{"formula": "VYSe4", "sg": "#88", "xc": "SevenNet-l3i5 (machine-learned potential)", "formation energy [eV per atom]": -0.94}
{"formula": "AlB2PAs2", "sg": "#44", "case": "-1% uniaxial strain along [010]", "xc": "PBEsol", "energy relative to the unstrained cell [meV/atom]": 1.083, "uniaxial stress, positive in tension [GPa]": -2.181}
{"formula": "Sn3Ge4C", "sg": "P3m1", "case": "+2% uniaxial strain along [0001]", "xc": "GFN1-xTB (tight binding)", "volume [Å³ per atom]": 23.6}
{"formula": "Ni2IrSr2", "sg": "#71", "xc": "PBEsol", "bulk modulus [GPa]": 70}
{"formula": "GaCuPdLa", "sg": "#160", "xc": "vdW-DF2", "remark": "doubtful: it includes the strain energy of another functional's geometry", "formation energy [eV per atom]": -0.47}
{"formula": "IrCoCu2Al4", "sg": "Cmm2", "xc": "PBEsol", "formation energy [eV per atom]": -0.53}
{"formula": "Ru2LaAlGe2", "sg": "#99", "xc": "HSE06", "computed band gap [eV]": 0.00}
{"formula": "YHf2Al6", "sg": "P6/mmm", "xc": "LDA", "density of states within about 0.2 eV of the Fermi level [states/eV per atom]": 0.333}
{"formula": "AuNb2", "sg": "#140", "xc": "HSE06", "remark": "doubtful: it includes the strain energy of another functional's geometry", "formation energy [eV per atom]": 0.11}
{"formula": "TaLi3Te4", "sg": "#215", "xc": "r2SCAN", "hole mass (harmonic mean over directions) [m_e]": 1.190}
{"formula": "Al4NPAs2", "sg": "I-4", "xc": "PET-OMAD-S+D3(BJ) (machine-learned potential)", "bulk modulus [GPa]": 100}
{"formula": "SnAg2STe2", "sg": "#36", "xc": "LDA", "volume [Å³ per atom]": 28.7}
{"formula": "ZrPtS2Se2", "sg": "P-3m1", "xc": "r²SCAN+D3(BJ)", "formation energy [eV per atom]": -1.16}
{"formula": "ZnCuIrLa", "sg": "#160", "xc": "PBEsol", "volume [Å³ per atom]": 19.3}
{"formula": "BiHgLiF6", "sg": "#143", "xc": "LDA", "computed smallest direct gap [eV]": 3.767}
{"formula": "FeMoV2", "sg": "#225", "xc": "r²SCAN+SOC", "density of states within about 0.2 eV of the Fermi level [states/eV per atom]": 0.409}